DFT results

Within r2SCAN+rVV10, AgPd3Te6 [R3] is found to have a theoretical band gap of 0.00 eV.
ZnNiGeO4 [P4122] was studied in HSE06, where its theoretical band gap equals 3.65 eV.
FeIn2Te4 [I-42m] was studied in HSE06, where its theoretical band gap equals 1.48 eV.
Within HSE06, Ag1 O4 S1 Tl1 [P63] is found to have a theoretical band gap of 4.76 eV.
Within HSE06, CH3LaO7S [P43] is found to have a theoretical band gap of 6.50 eV.
B2 Ba1 S6 [Cmce] was studied in GW (G0W0 from r2SCAN), where its theoretical band gap equals 4.27 eV.
At1 Cl5 Zr2 [Amm2] was studied in HSE06, where its theoretical band gap equals 0.83 eV.
Within r2SCAN+rVV10, C9H12O3 [P-1] is found to have a theoretical band gap of 3.84 eV.